Simulation summary

At the rVV10 level, C6H6N2O4S (Cc) (shear strain of +1.5% between the [001] and [010] directions) (remark: doubtful: the cell isn't fully relaxed) shows an electron effective mass m* of 5.95 m0.